Simulation summary

1. Ir$_{3}$Hf$_{2}$Mg in P4/mmm, No. 123: r²SCAN number of electrons in occupied 5d states per Hf atom 3.0, DOS-weighted average of E − E$_{F}$ over occupied Hf 5d states -3.77 eV, number of electrons in occupied 5d states per Ir atom 8.1, DOS-weighted average of E − E$_{F}$ over occupied Ir 5d states -3.34 eV
2. PdAgF$_{4}$ in I4/mcm, No. 140: r²SCAN volume-specific absorption cross-section σ$_{abs}$/V of a small sphere in H₂O (400–700 nm) 17 μm²/μm³, volume-specific absorption cross-section σ$_{abs}$/V of a small sphere in H₂O (700–1350 nm) 10 μm²/μm³
3. AgCu2AlSe4 in I-42m: r²SCAN DOS-weighted average of E − E$_{F}$ over occupied Se 4p states -3.09 eV
4. Ag5PTe2S4 in Amm2: HSE calculated E$_{g}$ (with SOC) 0.15 eV
5. RhCuSe$_{2}$ in P2$_{1}$/m, No. 11: r2SCAN shifted to the HSE06 gap refractive index at 589 nm in a direction 51° from the a axis 4.06, principal index of refraction at λ = 589 nm with vibration direction 33° from c 4.33, b-axis refractive index at 589 nm 4.53
6. CeLi$_{2}$NaBr$_{6}$ in R3, No. 146: r2SCAN+U energy separation to the next valence band of the same spin 1.28 eV, magnitude of the VBM offset between spin channels 1.27 eV
7. PtHf$_{4}$Ge in P4/mcc, No. 124: r²SCAN orbital-resolved DOS at E$_{F}$ for Hf 5d (eV⁻¹ per Hf atom) 1.01, orbital-resolved DOS at E$_{F}$ for Pt 5d (eV⁻¹ per Pt atom) 0.15, orbital-resolved DOS at E$_{F}$ for Ge 4s (eV⁻¹ per Ge atom) 0.036, orbital-resolved DOS at E$_{F}$ for Ge 4p (eV⁻¹ per Ge atom) 0.16
8. triclinic Rb2MoS3 in P-1: r2SCAN+rVV10 net magnetic moment μ 0.0 μB/atom
9. Sn$_{3}$IrGe in C2/m, No. 12: r²SCAN density of states at the Fermi level with spin-orbit coupling 0.26 per eV per atom
10. Ir$_{2}$TaTiLa in I$\bar{4}$m2, No. 119: r²SCAN reflectivity (450 nm) 43 %, reflectivity (550 nm) 50 %, reflectivity (633 nm) 53 %, reflectivity (650 nm) 53 %
11. IrSrBaGe in R3m, No. 160: r2SCAN+rVV10 incompressibility 27 GPa
12. AuCoNb in Cmcm, No. 63: r²SCAN (remark: With all its spins parallel, the crystal lies 24 meV per spin above this order in r2SCAN, which is far more than in the model. So its spins don't follow the model, and none of these values can be relied on) mean Co spin magnetic moment including the spin polarization it induces 1.01 μ_B
13. SbAsTe$_{3}$ in Pnma, No. 62: r2SCAN+rVV10 shifted to the HSE06 gap long-wavelength index of refraction 5.16, optical dielectric constant 26.6, n at 589 nm 5.46, long-wavelength birefringence 0.680, Δn at 589 nm 1.101, direct absorption edge (α = 1 μm⁻¹) 0.96 eV
14. PbLaO2(NO3) in Cm: r2SCAN+rVV10 heat of formation -1.7 eV/atom
15. NiMn$_{5}$P$_{6}$O$_{24}$ in R3, No. 146: r2SCAN+U fully spin-polarised energy range at the top of the valence band 0.36 eV, opposite-spin CBM relative to the overall CBM 1.01 eV
16. La2PdPtAu in P21/m: r²SCAN density of states at the Fermi level 0.64 per eV per atom
17. AuPt$_{4}$Sr$_{2}$Sb$_{3}$ in P$\bar{4}$m2, No. 115: r²SCAN heat of formation -0.8 eV/atom
18. Y2CoRh in Amm2: r²SCAN orbital-resolved DOS at E$_{F}$ for Y 4d (eV⁻¹ per Y atom) 0.32, orbital-resolved DOS at E$_{F}$ for Co 3d (eV⁻¹ per Co atom) 0.24, orbital-resolved DOS at E$_{F}$ for Rh 4d (eV⁻¹ per Rh atom) 0.15
19. SnY$_{3}$K$_{3}$S$_{8}$ in R$\bar{3}$m, No. 166: r2SCAN+rVV10 avg. Bader vol. (K) 21.3 Å3, avg. Bader vol. (Y) 14.4 Å3, avg. Bader vol. (Sn) 15.1 Å3, avg. Bader vol. (S) 33.3 Å3
20. Fr$_{3}$As$_{2}$Br$_{9}$ in P$\bar{3}$m1, No. 164: r2SCAN+rVV10 electron effective mass m* 0.40 m₀
21. Bi$_{2}$Sr$_{6}$AsN in P2$_{1}$/c, No. 14: r2SCAN+rVV10 shifted to the HSE06 gap refractive index at 589 nm in a direction 47° from the a axis 3.60, b-axis refractive index at 589 nm 3.65, principal index of refraction at λ = 589 nm with vibration direction 12° from c 3.72
22. PtIr$_{5}$La$_{8}$ in I$\bar{4}$, No. 82: r²SCAN resistivity–mean free path product along the worst axis 31.0 ×10⁻¹⁶ Ω m²
23. C13H15CuN3O5 in Pc: r2SCAN+rVV10 number of electrons in occupied 2p states per C atom 2.6, normalized first moment of the occupied C 2p projected density of states about the VBM -5.67 eV, number of electrons in occupied 2p states per O atom 4.8, normalized first moment of the occupied O 2p projected density of states about the VBM -3.71 eV
24. Na$_{2}$PbC$_{2}$O$_{6}$ in R$\bar{3}$, No. 148: HSE calculated E$_{g}$ 4.7 eV
25. Y4Pd2Zn in R-3m: r²SCAN unscreened free-electron (Drude) plasma energy 3.38 eV, lowest plasmon excitation energy 11.39 eV, −ε′/ε″ (633 nm) 0.52, solar energy absorption of an opaque layer 40 %, visible light transmittance of a 10 nm film 48 %, width of the energy range where the principal components of Re ε differ in sign 0.00 eV
26. V$_{2}$TiLi$_{3}$O$_{6}$ in P$\bar{1}$, No. 2: r2SCAN+U E above hull 11 meV atom⁻¹, ρ 4.08 g/cm³
27. Nb$_{14}$TaTi in Cmmm, No. 65: r²SCAN resistivity–mean free path product along the worst axis 8.09 ×10⁻¹⁶ Ω m²
28. V2MnAl in Immm: r²SCAN d ln M/d ln V 2.65, bulk modulus of elasticity 95.1 GPa
29. Mn$_{3}$AgCl$_{8}$ in C2/m, No. 12: HSE magnitude of the largest Mn magnetic moment within atomic spheres 4.49 μ_B, magnitude of the largest Ag magnetic moment within atomic spheres 0.42 μ_B, magnitude of the largest Cl magnetic moment within atomic spheres 0.19 μ_B
30. Ba4BiOTe in Cmcm: r2SCAN+rVV10 calculated E$_{g}$ (with SOC) 0.00 eV
31. MnFe2InC in C2/m: r²SCAN C$_{44}$ 68.4 GPa, C$_{55}$ 72.4 GPa, C$_{66}$ 84.4 GPa, C$_{15}$ 6.3 GPa, C$_{25}$ 1.5 GPa, C$_{35}$ 8.1 GPa
32. PaCe$_{2}$Cs$_{2}$Se$_{6}$ in C2/m, No. 12: r2SCAN+rVV10 average net Bader charge per Cs atom 0.80 e, average net Bader charge per Ce atom 1.81 e, average net Bader charge per Pa atom 2.12 e, average net Bader charge per Se atom -1.23 e